Relaxed structures from a DFT study of S on O's site next to a vacancy of Ga in Ga2O3 (C2/m)

They can include metastable forms and reference structures, such as a clean host or a free molecule. Learned potentials proposed many of the starting structures, and made any amorphous part.

A periodic cell (Ga67O101S, charge -3), relaxed in HSE06:
169
Lattice="-3.3664 -4.563 -11.2802 -1.3865 -12.168 5.6401 -10.8923 6.084 -5.6401" pbc="T T T"
Ga -13.586 -1.524 -15.246
Ga -13.55 1.52 -15.242
O -13.13 -4.578 -13.502
O -13.125 -1.492 -13.486
O -13.124 1.542 -13.465
Ga -10.19 -0.114 -12.944
O -9.127 -1.556 -12.732
Ga -13.444 -6.074 -12.32
Ga -13.326 -3.04 -12.346
Ga -13.435 0.011 -12.299
O -11.552 -6.099 -11.658
O -11.534 0.014 -11.655
O -5.388 -4.571 -11.607
O -11.641 -3.041 -11.508
O -13.598 -7.632 -10.917
O -7.444 -6.111 -10.892
O -13.646 -4.628 -10.931
O -7.422 -3.071 -10.814
Ga -11.698 -7.607 -10.251
Ga -11.73 -4.512 -10.267
Ga -11.694 -1.571 -10.264
Ga -11.689 -10.681 -10.246
Ga -5.562 -6.095 -10.212
Ga -5.574 -3.056 -10.17
Ga -11.668 1.502 -10.244
O -9.785 -7.65 -9.929
O -3.656 -6.076 -9.899
O -9.801 -4.595 -9.911
O -9.772 -1.501 -9.909
O -9.751 1.52 -9.929
Ga -8.827 -9.206 -9.656
Ga -8.822 -6.113 -9.626
Ga -8.845 -3.053 -9.642
Ga -8.741 0.011 -9.628
O -12.092 -12.172 -9.074
O -12.019 -9.15 -9.094
O -5.887 -7.613 -9.065
O -12.025 -6.088 -9.104
O -12.012 -0.01 -9.089
O -12.002 3.02 -9.073
O -5.885 -4.588 -9.04
O -12.061 -3.041 -9.009
O -5.875 -1.548 -9.034
O -8.285 -12.193 -7.899
O -8.35 -9.141 -7.898
O -8.358 -6.097 -7.849
O -8.398 -3.066 -7.844
O -8.441 -0.049 -7.817
Ga -5.458 -13.682 -7.301
Ga -5.416 -10.622 -7.318
Ga -11.574 -9.176 -7.309
Ga -5.407 -7.598 -7.29
Ga -11.596 -6.099 -7.327
Ga -5.432 -4.515 -7.27
Ga -11.588 -3.064 -7.267
Ga -5.44 -1.389 -7.261
Ga -11.572 -0.006 -7.314
Ga -11.561 3.029 -7.295
O -10.595 -10.706 -7.051
O -10.613 -7.623 -7.057
O -4.468 -12.17 -7.026
O -4.411 -9.113 -7.011
O -4.462 -6.052 -7
O -10.604 -4.59 -6.99
O -4.473 -2.978 -6.992
O -10.624 -1.538 -6.967
O -10.586 1.51 -6.996
O -10.631 4.582 -6.991
Ga -8.667 -10.675 -6.753
Ga -8.648 -13.681 -6.667
Ga -8.698 -7.62 -6.723
Ga -8.692 -4.571 -6.679
Ga -2.561 -3.016 -6.651
Ga -8.716 -1.552 -6.68
Ga -8.615 1.518 -6.723
O -6.788 -10.628 -6.075
O -6.769 -13.699 -5.977
O -12.917 -9.136 -6.011
O -6.782 -7.581 -6.02
O -12.915 -6.104 -6.01
O -6.796 -4.534 -5.995
O -6.827 -1.511 -6.001
O -6.796 1.519 -5.883
O -8.858 -12.218 -5.36
O -8.883 -9.052 -5.389
O -2.734 -7.511 -5.27
O -8.851 -6.055 -5.271
O -2.703 -4.526 -5.264
O -8.866 -3.044 -5.26
O -8.908 -0.008 -5.271
O -8.903 3.051 -5.273
O -2.678 -1.528 -5.239
Ga -6.952 -12.199 -4.598
Ga -6.952 -9.061 -4.638
Ga -13.078 -7.622 -4.592
Ga -6.96 -6.033 -4.577
Ga -6.945 -2.99 -4.583
Ga -7.09 0.022 -4.569
Ga -7.083 3.022 -4.57
O -5.032 -15.216 -4.259
O -5.037 -12.183 -4.277
O -5.03 -9.072 -4.287
O -11.16 -7.625 -4.28
O -5.044 -6.004 -4.27
O -11.238 -4.562 -4.271
O -5.027 -2.923 -4.253
O -11.214 -1.534 -4.262
O -11.202 1.525 -4.271
O -5.127 0.155 -4.238
Ga -4.046 -13.692 -3.98
Ga -4.092 -10.628 -4.008
Ga -10.116 -9.145 -3.993
Ga -4.058 -7.538 -3.993
Ga -10.23 -6.073 -4
Ga -4.06 -4.467 -3.986
Ga -10.23 -3.057 -3.981
Ga -4.048 -1.337 -3.975
Ga -10.24 -0.007 -3.98
O -7.272 -7.532 -3.432
O -7.279 -4.51 -3.43
O -7.339 -1.505 -3.42
O -7.29 1.519 -3.374
S -7.608 -10.612 -3.177
Ga -5.587 1.5 -2.61
O -3.506 -10.642 -2.289
O -3.572 -13.693 -2.21
O -9.849 -9.077 -2.177
O -3.597 -7.577 -2.219
O -9.772 -6.063 -2.218
O -3.62 -4.546 -2.209
O -9.766 -3.044 -2.206
O -3.536 -1.505 -2.212
O -3.726 1.507 -2.124
Ga -6.825 -7.705 -1.653
Ga -6.814 -4.553 -1.658
Ga -6.834 -1.424 -1.653
O -5.868 -6.107 -1.378
O -12.003 -4.559 -1.363
O -5.857 -3.001 -1.377
O -5.75 0.002 -1.42
O -5.772 -12.139 -1.193
O -5.777 -9.128 -1.202
Ga -3.871 -12.141 -1.091
Ga -3.878 -9.138 -1.107
Ga -3.94 -3.018 -1.077
Ga -10.099 -7.575 -1.042
Ga -3.957 -6.087 -1.043
Ga -10.077 -4.557 -1.047
Ga -3.893 -0.011 -0.98
O -8.209 -7.609 -0.382
O -2.045 -6.073 -0.388
O -8.174 -4.573 -0.375
O -2.038 -3.047 -0.368
O -2.043 -9.117 -0.347
Ga -6.176 -10.636 -0.072
O -4.127 -10.645 0.213
O -4.105 -4.569 0.346
O -4.081 -7.587 0.38
O -10.241 -6.081 0.365
Ga -2.231 -7.606 1.047
Ga -2.214 -4.562 1.02
Ga -2.335 -10.647 1.057
O -6.517 -9.281 1.385
O -6.417 -6.19 1.357
Ga -5.449 -7.783 1.634
O -2.539 -12.177 2.204
O -2.564 -9.128 2.214
O -2.51 -6.067 2.189
Ga -2.104 -12.159 3.981

A periodic cell (Ga67O101S, charge -3), relaxed in DD-r2SCAN (26.5% exact exchange):
169
Lattice="-3.3153 -4.5262 -11.2031 -1.3831 -12.0698 5.6015 -10.7797 6.0349 -5.6015" pbc="T T T"
Ga -13.43 -1.513 -15.141
Ga -13.392 1.507 -15.136
O -12.98 -4.544 -13.409
O -12.974 -1.477 -13.394
O -12.972 1.53 -13.372
Ga -10.08 -0.119 -12.853
O -9.018 -1.547 -12.649
Ga -13.176 -3.015 -12.264
Ga -13.297 -6.027 -12.233
Ga -13.287 0.012 -12.214
O -11.423 -6.051 -11.572
O -11.406 0.014 -11.57
O -5.317 -4.534 -11.522
O -11.504 -3.018 -11.431
O -13.501 -4.589 -10.856
O -13.454 -7.571 -10.845
O -7.36 -6.062 -10.821
O -7.339 -3.045 -10.749
Ga -11.565 -10.596 -10.175
Ga -11.574 -7.548 -10.179
Ga -11.603 -4.478 -10.198
Ga -11.569 -1.558 -10.196
Ga -11.544 1.489 -10.172
Ga -5.496 -6.046 -10.141
Ga -5.505 -3.032 -10.103
O -9.679 -7.591 -9.856
O -9.646 1.507 -9.859
O -3.609 -6.027 -9.826
O -9.696 -4.562 -9.839
O -9.668 -1.488 -9.84
Ga -8.725 -9.136 -9.587
Ga -8.719 -6.067 -9.559
Ga -8.746 -3.03 -9.58
Ga -8.64 0.009 -9.561
O -11.972 -12.074 -9.009
O -11.9 -9.078 -9.029
O -5.826 -7.552 -9
O -11.907 -6.041 -9.039
O -5.825 -4.551 -8.977
O -11.942 -3.018 -8.95
O -5.815 -1.538 -8.974
O -11.894 -0.011 -9.025
O -11.882 2.994 -9.008
O -8.187 -12.095 -7.841
O -8.253 -9.068 -7.84
O -8.26 -6.048 -7.795
O -8.301 -3.042 -7.794
O -8.352 -0.052 -7.763
Ga -5.356 -10.536 -7.265
Ga -11.459 -9.105 -7.257
Ga -11.482 -6.052 -7.275
Ga -11.458 -0.008 -7.262
Ga -5.4 -13.572 -7.25
Ga -5.348 -7.535 -7.239
Ga -5.376 -4.477 -7.221
Ga -11.476 -3.043 -7.218
Ga -5.386 -1.376 -7.214
Ga -11.447 3.004 -7.243
O -4.413 -12.072 -6.977
O -10.484 -10.624 -7.003
O -4.355 -9.038 -6.964
O -10.501 -7.564 -7.009
O -4.408 -6.001 -6.953
O -10.493 -4.555 -6.946
O -4.421 -2.952 -6.946
O -10.516 -1.53 -6.92
O -10.476 1.496 -6.946
O -10.521 4.545 -6.941
Ga -8.576 -10.591 -6.701
Ga -8.604 -7.558 -6.674
Ga -8.525 1.504 -6.676
Ga -8.552 -13.575 -6.619
Ga -8.599 -4.534 -6.635
Ga -2.526 -2.992 -6.604
Ga -8.626 -1.542 -6.634
O -6.712 -10.543 -6.025
O -12.785 -9.063 -5.965
O -6.707 -7.52 -5.975
O -12.783 -6.054 -5.963
O -6.721 -4.497 -5.951
O -6.754 -1.498 -5.957
O -6.693 -13.59 -5.931
O -6.724 1.506 -5.842
O -8.792 -8.982 -5.352
O -8.767 -12.12 -5.323
O -2.7 -7.454 -5.237
O -8.763 -6.008 -5.239
O -2.673 -4.49 -5.23
O -8.779 -3.022 -5.228
O -2.648 -1.517 -5.204
O -8.821 -0.01 -5.238
O -8.816 3.026 -5.24
Ga -6.879 -12.101 -4.566
Ga -6.881 -8.99 -4.605
Ga -12.95 -7.562 -4.558
Ga -6.876 -2.968 -4.552
Ga -6.889 -5.985 -4.548
Ga -7.021 0.019 -4.538
Ga -7.014 2.999 -4.539
O -4.976 -8.997 -4.256
O -4.981 -15.094 -4.225
O -4.982 -12.085 -4.246
O -11.052 -7.564 -4.249
O -4.992 -5.956 -4.238
O -11.13 -4.526 -4.239
O -4.975 -2.897 -4.22
O -11.105 -1.522 -4.23
O -5.076 0.154 -4.205
O -11.094 1.512 -4.237
Ga -3.997 -13.582 -3.95
Ga -4.044 -10.541 -3.977
Ga -10.013 -9.071 -3.963
Ga -4.007 -7.477 -3.963
Ga -10.125 -6.024 -3.972
Ga -4.012 -4.43 -3.956
Ga -10.125 -3.034 -3.953
Ga -10.135 -0.008 -3.952
Ga -4 -1.323 -3.945
O -7.208 -7.471 -3.409
O -7.214 -4.475 -3.407
O -7.274 -1.495 -3.396
O -7.226 1.506 -3.353
S -7.525 -10.528 -3.144
Ga -5.527 1.488 -2.601
O -3.469 -10.557 -2.266
O -3.529 -13.583 -2.193
O -9.757 -9.003 -2.162
O -3.555 -7.517 -2.202
O -9.671 -6.016 -2.203
O -3.579 -4.51 -2.192
O -9.665 -3.021 -2.191
O -3.494 -1.495 -2.195
O -3.675 1.493 -2.115
Ga -6.768 -7.645 -1.643
Ga -6.754 -4.516 -1.646
Ga -6.776 -1.409 -1.641
O -5.813 -6.059 -1.37
O -11.887 -4.523 -1.355
O -5.802 -2.976 -1.369
O -5.694 0.004 -1.416
O -5.718 -12.044 -1.181
O -5.723 -9.052 -1.188
Ga -3.834 -12.046 -1.078
Ga -3.841 -9.062 -1.094
Ga -3.903 -2.994 -1.065
Ga -10.006 -7.515 -1.033
Ga -3.92 -6.038 -1.034
Ga -9.981 -4.521 -1.039
Ga -3.854 -0.011 -0.974
O -8.133 -7.551 -0.374
O -2.026 -6.024 -0.378
O -8.096 -4.539 -0.367
O -2.019 -3.023 -0.36
O -2.025 -9.045 -0.34
Ga -6.12 -10.551 -0.069
O -4.096 -10.56 0.221
O -4.073 -4.533 0.343
O -4.047 -7.526 0.376
O -10.149 -6.032 0.36
Ga -2.215 -7.544 1.041
Ga -2.2 -4.525 1.016
Ga -2.32 -10.562 1.054
O -6.462 -9.21 1.383
O -6.362 -6.146 1.353
Ga -5.397 -7.725 1.628
O -2.526 -12.082 2.192
O -2.55 -9.053 2.201
O -2.5 -6.018 2.179
Ga -2.099 -12.06 3.955

A periodic cell (Ga67O101S, charge -3), relaxed in r2SCAN:
169
Lattice="-3.3555 -4.5596 -11.2827 -1.3864 -12.1589 5.6413 -10.8701 6.0794 -5.6413" pbc="T T T"
Ga -13.554 -1.524 -15.245
Ga -13.515 1.518 -15.242
O -13.086 -4.577 -13.504
O -13.08 -1.49 -13.488
O -13.08 1.54 -13.467
Ga -10.173 -0.118 -12.947
O -9.11 -1.56 -12.731
Ga -13.415 -6.072 -12.323
Ga -13.293 -3.038 -12.346
Ga -13.405 0.011 -12.303
O -11.525 -6.095 -11.653
O -11.508 0.012 -11.651
O -5.374 -4.565 -11.602
O -11.598 -3.04 -11.518
O -13.572 -7.626 -10.925
O -7.432 -6.106 -10.899
O -13.619 -4.619 -10.938
O -7.41 -3.065 -10.825
Ga -11.676 -7.603 -10.251
Ga -11.704 -4.51 -10.271
Ga -11.669 -1.57 -10.269
Ga -11.667 -10.674 -10.246
Ga -5.552 -6.091 -10.212
Ga -5.561 -3.053 -10.172
Ga -11.647 1.5 -10.243
O -9.767 -7.645 -9.925
O -3.65 -6.072 -9.895
O -9.783 -4.594 -9.906
O -9.755 -1.499 -9.905
O -9.735 1.518 -9.927
Ga -8.805 -9.201 -9.653
Ga -8.799 -6.11 -9.624
Ga -8.824 -3.051 -9.642
Ga -8.72 0.01 -9.627
O -12.085 -12.163 -9.074
O -12.012 -9.144 -9.094
O -5.892 -7.608 -9.064
O -12.018 -6.084 -9.105
O -12.007 -0.012 -9.091
O -11.996 3.017 -9.073
O -5.891 -4.584 -9.041
O -12.053 -3.04 -9.016
O -5.88 -1.548 -9.036
O -8.254 -12.185 -7.897
O -8.318 -9.134 -7.897
O -8.324 -6.092 -7.849
O -8.365 -3.064 -7.846
O -8.418 -0.051 -7.816
Ga -5.452 -13.672 -7.303
Ga -5.408 -10.614 -7.319
Ga -11.557 -9.17 -7.311
Ga -5.4 -7.593 -7.292
Ga -11.58 -6.095 -7.33
Ga -5.426 -4.512 -7.274
Ga -11.574 -3.064 -7.273
Ga -5.435 -1.388 -7.265
Ga -11.557 -0.008 -7.318
Ga -11.546 3.027 -7.297
O -10.574 -10.7 -7.056
O -10.592 -7.618 -7.061
O -4.456 -12.161 -7.03
O -4.397 -9.106 -7.016
O -4.45 -6.047 -7.005
O -10.583 -4.587 -6.996
O -4.463 -2.975 -6.998
O -10.606 -1.54 -6.971
O -10.568 1.507 -6.998
O -10.612 4.579 -6.994
Ga -8.65 -10.668 -6.752
Ga -8.63 -13.676 -6.666
Ga -8.679 -7.613 -6.723
Ga -8.674 -4.568 -6.682
Ga -2.554 -3.015 -6.653
Ga -8.701 -1.553 -6.681
Ga -8.604 1.515 -6.72
O -6.771 -10.622 -6.067
O -6.753 -13.691 -5.971
O -12.891 -9.13 -6.005
O -6.767 -7.575 -6.013
O -12.889 -6.098 -6.002
O -6.78 -4.531 -5.99
O -6.813 -1.509 -5.996
O -6.782 1.517 -5.885
O -8.843 -12.207 -5.363
O -8.868 -9.05 -5.393
O -2.728 -7.513 -5.278
O -8.838 -6.054 -5.278
O -2.701 -4.525 -5.27
O -8.853 -3.044 -5.266
O -8.898 -0.008 -5.277
O -8.893 3.046 -5.279
O -2.676 -1.526 -5.245
Ga -6.939 -12.187 -4.596
Ga -6.94 -9.059 -4.634
Ga -13.056 -7.617 -4.59
Ga -6.948 -6.031 -4.578
Ga -6.934 -2.99 -4.583
Ga -7.082 0.02 -4.568
Ga -7.075 3.02 -4.57
O -5.025 -15.205 -4.253
O -5.026 -12.174 -4.273
O -5.02 -9.065 -4.282
O -11.143 -7.62 -4.276
O -5.035 -6.002 -4.266
O -11.222 -4.56 -4.266
O -11.196 -1.534 -4.257
O -11.186 1.523 -4.265
O -5.019 -2.92 -4.248
O -5.119 0.154 -4.234
Ga -4.033 -13.682 -3.977
Ga -4.078 -10.62 -4.004
Ga -10.095 -9.139 -3.99
Ga -4.042 -7.534 -3.99
Ga -10.208 -6.069 -3.998
Ga -4.048 -4.465 -3.983
Ga -10.208 -3.057 -3.979
Ga -4.036 -1.335 -3.971
Ga -10.219 -0.008 -3.976
O -7.278 -7.528 -3.432
O -7.282 -4.509 -3.43
O -7.343 -1.506 -3.419
O -7.292 1.517 -3.369
S -7.59 -10.605 -3.168
Ga -5.576 1.5 -2.618
O -3.485 -10.635 -2.284
O -3.549 -13.685 -2.209
O -9.828 -9.07 -2.176
O -3.574 -7.572 -2.218
O -9.739 -6.06 -2.218
O -3.599 -4.544 -2.208
O -9.733 -3.043 -2.207
O -3.516 -1.505 -2.21
O -3.707 1.505 -2.134
Ga -6.82 -7.701 -1.656
Ga -6.807 -4.55 -1.66
Ga -6.828 -1.42 -1.655
O -5.858 -6.104 -1.382
O -11.98 -4.556 -1.367
O -5.847 -2.999 -1.381
O -5.745 0.007 -1.419
O -5.764 -12.129 -1.202
O -5.77 -9.124 -1.208
Ga -3.865 -12.135 -1.088
Ga -3.872 -9.13 -1.105
Ga -3.934 -3.017 -1.075
Ga -10.084 -7.57 -1.042
Ga -3.951 -6.083 -1.043
Ga -10.059 -4.555 -1.048
Ga -3.888 -0.01 -0.981
O -8.195 -7.607 -0.375
O -2.042 -6.07 -0.379
O -8.158 -4.572 -0.368
O -2.036 -3.045 -0.36
O -2.04 -9.114 -0.34
Ga -6.166 -10.63 -0.071
O -4.13 -10.638 0.22
O -4.104 -4.565 0.342
O -4.079 -7.584 0.375
O -10.227 -6.077 0.36
Ga -2.231 -7.6 1.049
Ga -2.216 -4.559 1.024
Ga -2.335 -10.639 1.061
O -6.508 -9.277 1.393
O -6.409 -6.189 1.364
Ga -5.437 -7.78 1.641
O -2.554 -12.17 2.207
O -2.578 -9.12 2.216
O -2.526 -6.063 2.193
Ga -2.111 -12.149 3.981
